Computed values

DFT-r2SCAN run on intermetallic Sr5AgGa2 in I4/mcm finished: single-crystal elastic constant C11 = 31.7 GPa, single-crystal elastic constant C12 = 23.8 GPa, single-crystal elastic constant C13 = 17.2 GPa, single-crystal elastic constant C33 = 37.3 GPa, single-crystal elastic constant C44 = 11.6 GPa, single-crystal elastic constant C66 = 20.2 GPa
DFT-r2SCAN run on intermetallic VW2Mo2 in R-3m finished: single-crystal elastic constant C11 = 440 GPa, single-crystal elastic constant C12 = 188 GPa, single-crystal elastic constant C13 = 205 GPa, single-crystal elastic constant C33 = 415 GPa, single-crystal elastic constant C44 = 142 GPa, single-crystal elastic constant C14 = 25.2 GPa
r2SCAN+U run on MnHf(SO4)3 in R3c finished: single-crystal elastic constant C11 = 90.1 GPa, single-crystal elastic constant C12 = 38.9 GPa, single-crystal elastic constant C13 = 72.3 GPa, single-crystal elastic constant C33 = 98.9 GPa, single-crystal elastic constant C44 = 48.8 GPa, single-crystal elastic constant C14 = -14.9 GPa
DFT-r2SCAN run on Ba2PtIrN2 (barium platinum iridium nitride) in Pmmm finished: single-crystal elastic constant C11 = 326 GPa, single-crystal elastic constant C12 = 47.1 GPa, single-crystal elastic constant C13 = 46.0 GPa, single-crystal elastic constant C22 = 260 GPa, single-crystal elastic constant C23 = 60.7 GPa, single-crystal elastic constant C33 = 132 GPa
r2SCAN+U run on La4MgTi3O12 (lanthanum magnesium titanium oxide) in P-1 finished: single-crystal elastic constant C44 = 89.4 GPa, single-crystal elastic constant C55 = 92.6 GPa, single-crystal elastic constant C66 = 81.9 GPa, single-crystal elastic constant C14 = 1.6 GPa, single-crystal elastic constant C15 = 6.1 GPa, single-crystal elastic constant C16 = 1.5 GPa
DFT-r2SCAN run on Ca3Rh in Pnma finished: single-crystal elastic constant C11 = 64.5 GPa, single-crystal elastic constant C12 = 27.1 GPa, single-crystal elastic constant C13 = 27.2 GPa, single-crystal elastic constant C22 = 48.5 GPa, single-crystal elastic constant C23 = 16.7 GPa, single-crystal elastic constant C33 = 44.6 GPa
DFT-r2SCAN run on LaZn2GaGe (lanthanum zinc gallium germanide) in P4/nmm finished: single-crystal elastic constant C11 = 138 GPa, single-crystal elastic constant C12 = 46.1 GPa, single-crystal elastic constant C13 = 55.4 GPa, single-crystal elastic constant C33 = 143 GPa, single-crystal elastic constant C44 = 48.9 GPa, single-crystal elastic constant C66 = 49.6 GPa
DFT-r2SCAN run on Ti2RuAl3 in P63/mmc finished: single-crystal elastic constant C11 = 259 GPa, single-crystal elastic constant C12 = 88.0 GPa, single-crystal elastic constant C13 = 91.0 GPa, single-crystal elastic constant C33 = 294 GPa, single-crystal elastic constant C44 = 115 GPa
DFT-r2SCAN run on Sc2NiGeSi in C2/m finished: single-crystal elastic constant C44 = 74.2 GPa, single-crystal elastic constant C55 = 77.9 GPa, single-crystal elastic constant C66 = 72.4 GPa, single-crystal elastic constant C15 = 7.6 GPa, single-crystal elastic constant C25 = 1.0 GPa, single-crystal elastic constant C35 = 2.2 GPa
r2SCAN+U run on NiMnTi2O6 (nickel manganese titanium oxide) in R3 finished: single-crystal elastic constant C11 = 335 GPa, single-crystal elastic constant C12 = 163 GPa, single-crystal elastic constant C13 = 115 GPa, single-crystal elastic constant C33 = 264 GPa, single-crystal elastic constant C44 = 72.5 GPa, single-crystal elastic constant C14 = 8.4 GPa
DFT-r2SCAN run on Ni9ZnSb2 (nickel zinc antimonide) in P4/mmm finished: single-crystal elastic constant C11 = 285 GPa, single-crystal elastic constant C12 = 134 GPa, single-crystal elastic constant C13 = 149 GPa, single-crystal elastic constant C33 = 254 GPa, single-crystal elastic constant C44 = 106 GPa, single-crystal elastic constant C66 = 96.0 GPa
DFT-r2SCAN run on MnCoSn4 in I4/m finished: single-crystal elastic constant C11 = 155 GPa, single-crystal elastic constant C12 = 25.7 GPa, single-crystal elastic constant C13 = 41.6 GPa, single-crystal elastic constant C33 = 142 GPa, single-crystal elastic constant C44 = 25.0 GPa, single-crystal elastic constant C66 = 55.1 GPa
DFT-r2SCAN run on RbBrF6 in R-3m finished: single-crystal elastic constant C11 = 36.0 GPa, single-crystal elastic constant C12 = 14.0 GPa, single-crystal elastic constant C13 = 6.7 GPa, single-crystal elastic constant C33 = 38.4 GPa, single-crystal elastic constant C44 = 3.8 GPa, single-crystal elastic constant C14 = -0.1 GPa
r2SCAN+U run on orthorhombic CaVO3 in Pnma finished: single-crystal elastic constant C44 = 92.9 GPa, single-crystal elastic constant C55 = 123 GPa, single-crystal elastic constant C66 = 114 GPa
DFT-r2SCAN run on intermetallic PdPt9Zn2 in P4/mmm finished: single-crystal elastic constant C11 = 307 GPa, single-crystal elastic constant C12 = 208 GPa, single-crystal elastic constant C13 = 206 GPa, single-crystal elastic constant C33 = 316 GPa, single-crystal elastic constant C44 = 94.9 GPa, single-crystal elastic constant C66 = 97.6 GPa
DFT-r2SCAN run on Na4NpO5 (sodium neptunium oxide) in I4/m finished: single-crystal elastic constant C16 = -5.9 GPa